Simulation summary

With ωB97M-V//ωB97X-D3(BJ), we obtain for the gas-phase ligand exchange NiCp(NO) + AlCl3 → NiCl(NO) + AlCpCl2 (remark: not checked against measurements; spin-contaminated) a reaction enthalpy at 298 K of 86.9 kJ/mol, a Gibbs energy of reaction at 100 °C and 1 bar of 77.4 kJ/mol, a Gibbs energy of reaction at 200 °C and 1 bar of 75.1 kJ/mol, a Gibbs energy of reaction at 300 °C and 1 bar of 72.8 kJ/mol and a Gibbs energy of reaction at 400 °C and 1 bar of 70.5 kJ/mol.
Calculations on atomic Si adsorbed on Si-terminated PtSi(011) (axes b < a < c) precovered with 15.8 Si per nm² (simulation cell of 1.58 nm² in the surface plane) with RPBE//rev-vdW-DF2 (remark: the same calculation in rev-vdW-DF2 missed its lab check on clean surfaces; the search may have missed a lower arrangement of the layer) yield a formation energy (against SiH4(g) and H2(g)) of 0.37 eV and a change in adsorption energy from the clean surface (positive if weaker) of 0.13 eV.
With r2SCAN molecular dynamics, we obtain for the recoil ejection of H from the surface of HF-modified Si(100) (3.4 HF nm⁻² added to the bare p(2×2) buckled-dimer surface) (3.698 eV H recoil perpendicular to and away from the surface, site 0.08 Å below the outermost atom, 1 H–Si surface bond, cell area 1.18 nm², 0 K, one run) a gain in potential energy (at 2.14 fs) of 1.11 eV, a gain in potential energy (at 4.97 fs) of 2.52 eV, a gain in potential energy (at 9.25 fs) of 3.13 eV and a gain in potential energy (at 15.4 fs) of 3.38 eV.
With r2SCAN+rVV10 on rev-vdW-DF2 geometries, we obtain for an ordered monolayer of the alkyne C6H10 (R-C≡CH → RCC* + ½ H2, R = butyl) on pristine (110) face of NiAl (remark: this kind of calculation missed its lab check) a packing density with the lowest energy per molecule (out of 3.46 and 4.33) of 4.33 molecules/nm².
Calculations on an O atom (neighbours Ga at 1.83 Å (which has 4 O), Ga at 1.84 Å (4 O), In at 2.27 Å (6 O)) in amorphous In-Ga-Zn-O (In:Ga:Zn = 2:2:1) (non-defective cell, melt-quench realization 8, spectrum broadened by 1 eV, photon energies calibrated using the experimental ZnO peak) with r2SCAN with half a core hole (remark: such values missed their lab check; a learned potential made the glass) yield an onset of the O K-edge absorption (where the cross-section reaches 0.25 Mb) of 532.12 eV, a centroid of the O K-edge absorption (over 528 to 548 eV) of 539.21 eV, a peak energy of the O K-edge absorption (1st of 4 peaks) of 533.9 eV, a peak energy of the O K-edge absorption (2nd of 4 peaks) of 536.0 eV, a peak energy of the O K-edge absorption (3rd of 4 peaks) of 539.3 eV and a peak energy of the O K-edge absorption (4th of 4 peaks) of 543.7 eV.
Calculations on an interfacial Ge dangling bond (Si₂Ge back-bonds) at SiO2 on unstrained Si0.5Ge0.5(001) (0.9 Å into the Si0.5Ge0.5 from interface 1, total charge 0, reaction: Ge-H + H′2 → Ge-H′ + HH′) with r2SCAN+rVV10 (remark: one path at one site in one model; the same calculation in HSE06 missed its lab check) yield an energy of the initial state relative to the neutral passivated site alone and H2 in the gas of -0.10 eV and an energy of the final state relative to the neutral passivated site alone and H2 in the gas of -0.10 eV.
With r2SCAN+rVV10, we obtain for OH-terminated MgO(111) (initial bridging hydroxyl density 13.1 nm⁻²) with HCl adsorbed at a coverage of 6.6 nm⁻² (lateral cell area of 0.92 nm²) (remark: a rebuilt layer, which a real surface needn't reach) a highest occupied level of the slab's upper half (relative to vacuum) of -7.58 eV.
Calculations on Mo substituting for Al at the Σ3 (112)[1-10] symmetric tilt grain boundary in CsCl-type IrAl (one solute atom per 0.88 nm²) with DFT (PBEsol) (remark: not checked against measurements) yield a Rice-Wang change in the work of separation per solute atom (negative if embrittling) (solute at its most stable site on either fracture surface) of -0.93 eV.
With HSE06-D3(BJ)//r2SCAN+rVV10, we obtain for the etch step (*Ge)GeF3 + HCl(g) → *GeH + GeClF3(g) (HCl breaking the last Ge-Ge back bond; once the site has reacted with 2 F2) on germanium (100) surface in the 2×1 reconstruction with one fluorine atom at each end of every dimer (periodic slab with a lateral area of 1.28 nm²) (remark: its k-points omit Γ, so the gap may be too wide) a calculated gap of the thin slab with its surface states (before the step) of 1.82 eV, a highest occupied level of the slab (before the step, relative to vacuum) of -7.82 eV and a lowest unoccupied level of the slab (before the step, relative to vacuum) of -5.99 eV.
Calculations on the reaction Sn* + 4 F* + 3 SiBr4(g) → Sn vacancy + SnFBr3(g) + 3 SiFBr3(g) at a top Sn atom (originally bonded to 5 O and 1 F) on fluorinated rutile SnO2(110), with 9.3 F per nm² (1.29 nm² cell) with RPBE//r2SCAN+rVV10 (remark: r2SCAN+rVV10 missed its lab check on which materials etch; sensitive to the slab's thickness) yield an overall reaction energy per atom removed of -0.31 eV.
With binary-encounter-Bethe (BEB) theory on Hartree-Fock orbitals with an ωB97M-V threshold, we obtain for gaseous SbCl2(NiPr2) (name: dichloro(diisopropylamido)antimony) (remark: not checked against measurements) a total electron-impact ionization cross section at 10 eV of 0.291 Å², a total electron-impact ionization cross section at 12 eV of 0.909 Å², a total electron-impact ionization cross section at 15 eV of 3.34 Å², a total electron-impact ionization cross section at 20 eV of 9.57 Å², a total electron-impact ionization cross section at 30 eV of 18.6 Å² and a total electron-impact ionization cross section at 50 eV of 26.1 Å².
Calculations on a bilayer of GaSe-type GaInS2 (S-In-Ga-S from the bottom) on SnSe2 in AbC BccB stacking (stacking listed bottom to top, anions in uppercase, layers strained to a common in-plane lattice constant) with HSE06 on r2SCAN+rVV10 geometries (remark: not checked against measurements) yield a calculated band gap of 1.38 eV.
Calculations on Y at the coincidence-type interphase boundary between (111)-oriented Cu and (0001)-oriented, Ta-terminated trigonal Ta2N (areal solute density 1/0.72 nm⁻², commensurate 13:9 surface cells, θ = 13.9°, ε(Ta2N) = -1.2%, -1.2%) with RPBE (remark: the same calculation in r2SCAN missed its lab check; an idealized interface, with no sites tried inside the Ta2N; the conductor would break within itself first) yield a Rice-Wang change in the work of separation per solute atom (negative if embrittling) (solute on the Cu fracture surface) of -0.62 eV.
With ωB97M-V/C-PCM//B3LYP-D4, we obtain for cleavage of the Si-C bond in Si(OH)3-CH2F by aqueous OH⁻, a cluster model for as-deposited and plasma-treated low-k dielectrics (associative pathway, 3 additional explicit waters, etchant concentration 1 mol/L) (remark: this method missed its lab check) a Gibbs energy barrier at 25 °C (largest rise from the reactants or any minimum reached first) of 94.1 kJ/mol and a log10 of the Eyring rate per bond in s⁻¹ (25 °C, 1 mol/L of etchant) of -3.7.
Calculations on the reaction B-O + HBr → B-Br + H-O of one molecule with one B-O bond in borophosphosilicate glass (BPSG) with 3 B and 2 P atoms per 14 Si atoms (Si28B6P4O75 cell) (one representative 1.36 Å B–O bond in a 137° B–O–Si linkage, with 3 O ligands on the attacked B and 1 B and 1 Si on the leaving O) with r2SCAN+rVV10 (remark: the glass is a bond-switching model) yield a zero-point correction to the energy of the molecule beside the bond before it reacts (relative to the free gas and the empty glass) of 0.06 eV.
Calculations on the type A step (close-packed edge, {100}-type riser) between (111) terraces of cubic platinum (#225) (no reconstruction, monolayer-high, from the (223) vicinal surface with 11.2 Å wide terraces) with LDA on rescaled PBEsol geometries (remark: the same calculation in r2SCAN+rVV10 missed its lab check) yield a step formation energy per period of 402 meV and a step formation energy per length of 145.6 meV/Å.
Calculations on BP (F-43m) with Cd on 1.56% of the B sites (6.7×10²⁰ cm⁻³) (periodic array of neutral dopants, at the undoped r2SCAN lattice, no spin-orbit coupling) with LAK on r2SCAN geometries (remark: not checked against measurements; its carriers are neither clearly free nor bound) yield a shift of the conduction band edge on doping (aligned at the host's cores) of 0.034 eV, a spectral weight kept by the conduction band edge of 96 % and a share of the conduction band edge on Cd of 1.0 %.
With r2SCAN meta-GGA, we obtain for Al segregant at the O-terminated Cu(111)/α-Al2O3(0001) coincidence interface (areal solute density 1/0.72 nm⁻², commensurate 13:4 surface cells, θ = 13.9°, ε(Al2O3) = -4.2%, -4.2%) (remark: this method missed its lab check; an idealized interface, with no sites tried inside the Al2O3; a lower, rearranged form isn't counted; the host has moments that may be an artifact; the fracture surfaces are metastable; the conductor would break within itself first; the bare oxygen-rich face may have a lower form) a Rice-Wang change in the work of separation per solute atom (negative if embrittling) (solute on the Cu fracture surface) of 4.14 eV and a change in the work of separation per area (solute on the Cu fracture surface) of 0.92 J/m².
Calculations on H interstitial in an amorphous In-Sn mixed oxide (In:Sn = 5:1 by moles of metal) (charge state +1, H forms a hydroxyl on an O with two In neighbours (2.08, 2.15 Å), nearest other O 1.59 Å from H) with r2SCAN meta-GGA (remark: a learned potential made the glass; this method's wavenumbers just missed their lab check) yield a harmonic O-H stretch wavenumber of 2937 cm-1, a O-H bond length of 1.004 Å and a Bader charge of H of 0.61 e.
With dielectric-dependent range-separated hybrid r2SCAN, we obtain for In-substitutional Nb in freestanding ML InSe (remark: the defect holds the carrier little better than the perfect sheet does; such values missed their lab check) a transition level above valence band (+2/+1) of 0.24 eV, a transition level below conduction band (+2/+1) of 2.94 eV and a transition level relative to the vacuum level (+2/+1) of -6.71 eV.
Calculations on C on O's site next to Zn on Al's site in α-Al2O3 (R-3c) (charge 0, spin 1/2, about C1 symmetry, nucleus: C with 1 O at 1.57 Å and 3 Al at 1.94 to 2.04 Å, part of the defect and with the most spin) with r2SCAN on HSE06 geometries (remark: this charge is never the stable one; in a test radical the isotropic part was over 25% off the all-electron value) yield an isotropic ¹³C hyperfine coupling a of 132 MHz and an axial ¹³C hyperfine coupling b (A∥ = a + 2b) of 73.2 MHz.
With binary-encounter-Bethe (BEB) theory on G0W0 levels//ωB97X-D3(BJ), we obtain for gaseous AsH3 (name: arsine) (remark: not checked against measurements) a total electron-impact ionization cross section at 100 eV of 4.96 Å², a total electron-impact ionization cross section at 200 eV of 3.61 Å², a total electron-impact ionization cross section at 500 eV of 1.98 Å² and a total electron-impact ionization cross section at 1000 eV of 1.16 Å².
Calculations on O on C's site next to Sc on Si's site in 4H-SiC (P63mc) (4H polytype, charge 0, spin 1/2, on the hexagonal site of C and the quasi-cubic site of Si, about C1 symmetry, nucleus: Sc with 1 O at 2.05 Å and 3 C at 2.11 to 2.15 Å, part of the defect, 3.05 Å from the atom with the most spin) with PBEsol on HSE06 geometries yield a net spin on the atom (in its Voronoi cell) of 0.089 electrons.
Calculations on SiHCl3(a) → SiCl3(a) + H(a) on Si-terminated t-MoSi2(112) predosed to a coverage of 6.5 Br atoms/nm² (simulation cell of 1.24 nm² in the surface plane) with harmonic transition-state theory on r2SCAN+rVV10//rev-vdW-DF2 (remark: the same calculation in rev-vdW-DF2 missed its lab check on clean surfaces' barriers; the layer has a lower arrangement that the search missed; the surface itself rearranges; counts from the reactant's rearranged layer; the top may be too high, as its layer is in a higher form than the reactant's; may be too fast, as any rise to the separated fragments isn't counted) yield a log10 of the reaction probability per collision from the gas (300 °C, if the layer doesn't block it) of -14.2.